{"formula": "gaseous GeH2(iBu)", "case": "name: dihydrido(isobutyl)germanium", "xc": "ωB97X-D3(BJ)", "charge on the Ge atom from Hirshfeld population analysis (HPA) [e]": 0.19, "Hirshfeld atomic charge of each terminal H bound to the Ge centre [e]": -0.07, "Hirshfeld charge on the isobutyl ligand [e]": -0.05, "Hirshfeld ρs(Ge)": 0.78, "Hirshfeld spin population on each terminal H atom bonded to the central Ge": 0.05, "Hirshfeld spin population on the isobutyl ligand": 0.11}
{"formula": "SiH2* dissociation to SiH* + H* over the hexagonal MoSi2(10-11) surface with Si termination", "xc": "rev-vdW-DF2", "remark": "not checked against measurements", "reaction energy for separately adsorbed reactants and products [eV]": -0.53}
{"formula": "a-InGaZnO4 (low density, 5.24 g/cc)", "case": "O atom (neighbours Zn at 1.93 Å (which has 3 O), Zn at 1.94 Å (4 O), Zn at 2.01 Å (4 O), In at 2.26 Å (6 O); 3.41 Å from the defect) at an O vacancy holding one H (charge -1; as H on metal; the missing O was bonded to 2 Ga and 1 Zn; nearest metals Ga at 1.8 Å, Ga at 1.9 Å, Zn at 2.4 Å, Zn at 3.1 Å and Zn at 3.3 Å)", "xc": "HSE06 ΔSCF on r²SCAN geometries", "remark": "not checked against measurements; a learned potential made the glass; metals trap two of the electrons, and in HSE06 such forms are almost never as stable as charge +1; without the cell's charged background, about 0.2 eV higher per unit of positive charge", "O 1s core-level shift (CLS) from the mean O binding energy in the pristine film [eV]": 0.20}
{"formula": "Ag interstitial in a-Ta4N", "case": "initially placed in the largest voids and relaxed, averaged over sites", "xc": "PBEsol on r²SCAN geometries", "remark": "the same calculation in r2SCAN missed its lab check; a learned potential made the glass; other atoms move most in some hops; single hops understate the barrier to diffusion", "min Em (single hop) [eV]": 2.12, "solution energy at the transition state of the lowest-barrier hop (bulk Ag reference) [eV]": 2.97}
{"formula": "NH2/NH-terminated β-Si3N4(0001) with 6.0 NH2 nm⁻² and 6.0 NH nm⁻²", "case": "surface N atom (bonded to 3 H and Si; donating an H bond to N, donating an H bond to O, donating an H bond to S; level with the adsorbate-free surface's top heavy atom) beside reacted MeSO3H (split into CH3O3S (with no bond to the surface) and H (on N)), θ = 0.67 nm⁻²", "xc": "r²SCAN ΔSCF on r²SCAN+rVV10 geometries", "remark": "its lab check passed, but had no case like this; other products may be lower", "N 1s binding energy (referenced to the vacuum level of the adsorbate-free surface, calibrated to one measured line) [eV]": 404.36, "nitrogen 1s core-electron binding energy shift (ΔCEBE) from the same level in the substrate [eV]": 3.94, "initial-state N 1s chemical shift referenced to the substrate signal [eV]": 2.87, "core-hole screening contribution to the N 1s BE shift relative to the substrate signal [eV]": 1.07}
{"formula": "gaseous InMe(OMe)2", "case": "name: dimethoxo(methyl)indium", "xc": "binary-encounter-Bethe (BEB) theory on Hartree-Fock orbitals with an ωB97M-V threshold", "remark": "not checked against measurements", "Maxwellian-averaged ionization rate coefficient at an electron temperature of 2 eV [m³/s]": 2.8e-16, "Maxwellian-averaged ionization rate coefficient at an electron temperature of 3 eV [m³/s]": 2.4e-15, "Maxwellian-averaged ionization rate coefficient at an electron temperature of 5 eV [m³/s]": 1.7e-14, "Maxwellian-averaged ionization rate coefficient at an electron temperature of 10 eV [m³/s]": 9.4e-14}
{"formula": "Mo(N(CH3)2)3N adsorbed on Mo/N-terminated β-Mo2N(001)", "xc": "optB88-vdW//rev-vdW-DF2", "remark": "the same calculation in rev-vdW-DF2 missed its lab check", "energy of formation from Mo(s), CH4(g), NH3(g) and H2(g) [eV]": 2.05}
{"formula": "gaseous Mo(NtBu)2Cl2⁺", "case": "doublet, cation of: bis(tert-butylimido)dichloromolybdenum", "xc": "ωB97X-D3(BJ)", "vibrational zero-point energy [eV]": 6.975}
{"formula": "gas-phase dissociation SiMe(SH)⁺ → SiMe + SH⁺", "xc": "ωB97M-V//ωB97X-D3(BJ)", "remark": "not checked against measurements", "energy of dissociation at 0 K [eV]": 6.01}
{"formula": "reaction Rh(Me-amd)(CO)2(g) + 2 NH3(g) → Rh(s) + 4 HCN(g) + 2 CO(g) + 11/2 H2(g)", "case": "Me-amd: N,N'-dimethylacetamidinate", "xc": "rev-vdW-DF2", "remark": "this method missed its lab check, putting depositions too far uphill", "ZPE-uncorrected reaction energy (electronic energies only) [eV]": 9.19, "reaction free energy ΔG(T = 200 °C, pi = 1 bar for each gas) [eV]": 2.23, "reaction free energy ΔG(T = 300 °C, pi = 1 bar for each gas) [eV]": 1.10, "reaction free energy ΔG(T = 400 °C, pi = 1 bar for each gas) [eV]": -0.05}
{"formula": "reaction dmap* + H2O* → Hdmap* + OH* on Ni(111)", "case": "Hdmap: 1-dimethylamino-2-propanol, dmap: 1-dimethylamino-2-propoxide", "xc": "rev-vdW-DF2", "remark": "not checked against measurements", "reaction energy for separately adsorbed reactants and products [eV]": 0.37}
{"formula": "gaseous CH3CH(OH)CH2NCH2", "xc": "PBE0-D3(BJ)", "static dipole moment [D]": 2.94, "HOMO energy level [eV]": -7.59, "calculated E_LUMO − E_HOMO [eV]": 6.80, "E_ZPE [kJ/mol]": 342.9, "standard molar entropy S°_m(298 K) [J/(mol K)]": 346}